Simulation summary

According to DFT (PBEsol), TiWTa2 (C2/m, no. 12) (ordered C2/m structure with 67% unlike-atom pairs) has a ρ of 14.74 g cm⁻³, an average nearest-neighbor distance of 2.789 Å, a unit-cell edge length a of 6.434 Å, a lattice parameter b of 9.118 Å, a cell parameter along the c axis of 5.578 Å and a β angle of the conventional unit cell of 125.2 degrees.
At the r²SCAN+rVV10 level, TiMo3S4Se4 (Pmm2, no. 25) ((010)-plane biaxial strain: +3%, cell clamped out of plane) (remark: doubtful: the average over energy may be far from the value at the Fermi level itself, and can even change the other way) shows a N(E) within ~0.4 eV of EF of 0.302 states/eV per atom.